Computed values

With r²SCAN on r²SCAN+rVV10 geometries, we obtain for a surface Hf atom (bonded to 6 O, and to O of the adsorbate; 1.1 Å below the adsorbate-free surface's top heavy atom) beside reacted acetic acid (split into C2H3O2 (on Hf) and H (on O)) on hydroxyl-covered monoclinic HfO2(001) with a bridging OH density of 7.6 × 10¹⁴ cm⁻² (adsorbate coverage of 0.95 per nm²) (remark: other products may be lower) a Bader charge on Hf in the ground state of 2.69 e and a Bader charge on Hf in the core-hole state, including the charge of the hole of 2.83 e.